Calculated properties

B solute at the Σ9 (114)[1-10] STGB in bcc Mo (interstitial, 2.37 solute atoms per nm²) was studied in PBEsol + Landauer transport (remark: the same calculation in r2SCAN missed its lab check on pure metals' clean boundaries), where its solute-induced increase in specific grain boundary resistance equals 0.028 fΩ m², its area-specific resistance equals 0.869 fΩ m², its average probability of electron reflection equals 52.4 % and its ballistic Landauer conductance per unit area equals 0.6032 ×10¹⁵ S/m².